DFT results

With CCSD(T)//ωB97X-D3(BJ), we obtain for the gas-phase dissociation BBr3(SMe2) → BBr2(SMe2) + Br (remark: not checked against measurements) a BDE at 0 K of 3.93 eV. Calculations on an individual Mo adatom at the Au(111) B-step with triangular microfacets with GGA-PBEsol (remark: the adatom is metastable, as it's lower once it enters or rearranges the surface) yield an adatom energy at the step bottom relative to the terrace of -1.063 eV.